| Formula | Method | Remark | Result |
|---|---|---|---|
| Mg adatom on substrate-free graphene with a nanopore of four missing atoms (one C and its three nearest neighbours) | HSE06+rVV10 on r²SCAN+rVV10 geometries | not checked against measurements; leaving the opening costs more | through-plane migration barrier across the sheet from the landing site 0.01 eV |
| one Rh atom on a free-standing 1H-MoS2 sheet with a MoS3 vacancy complex cut from the top side, three S neighbours of the missing Mo being absent | rev-vdW-DF2 on r²SCAN+rVV10 geometries | not checked against measurements; the top is a crossing of two electronic states; assumes that the spin changes freely; leaving the opening costs more | ΔE‡ for downward passage through the sheet, relative to the landing site on the upper face 0.12 eV; activation energy for passing through the sheet from below, starting from the landing site 0.02 eV |
| one Ir atom on free-standing monolayer h-BN with a 21.8° tilt boundary of pentagons and heptagons, with N-N bonds | rev-vdW-DF2 on r²SCAN+rVV10 geometries | not checked against measurements; a trap on the path costs more to leave; from below, a trap on the path costs more to leave; the highest hop lies on one face, not in the crossing | ΔE‡ for downward passage through the sheet, relative to the landing site on the upper face 0.89 eV; activation energy for passing through the sheet from below, starting from the landing site 1.22 eV |
| isolated Mo atom on suspended defect-free graphene, strained 2% biaxially in tension | HSE06+rVV10 on r²SCAN+rVV10 geometries | not checked against measurements; assumes that the spin changes freely | through-plane migration barrier across the sheet from the landing site 6.69 eV |
| single Pb atom on freestanding pristine monolayer 1H-WS2 | HSE06+rVV10 on r²SCAN+rVV10 geometries | not checked against measurements; assumes that the spin changes freely | through-plane migration barrier across the sheet from the landing site 7.87 eV |
| one Cu atom on free-standing pristine monolayer 1H-WSe2, at 6% biaxial tension | r²SCAN+rVV10 | not checked against measurements | through-plane migration barrier across the sheet from the landing site 0.68 eV |
| single Mo atom on freestanding monolayer 1H-WSe2 with one W and its six coordinating Se atoms removed | HSE06+rVV10 on r²SCAN+rVV10 geometries | not checked against measurements; the empty opening is metastable; leaving the opening costs more | through-plane migration barrier across the sheet from the landing site 0.13 eV |
| single Fe adatom on a free-standing pristine 1T-SnS2 monolayer | HSE06+rVV10 on r²SCAN+rVV10 geometries | not checked against measurements; assumes that the spin changes freely | through-plane migration barrier across the sheet from the landing site 2.47 eV |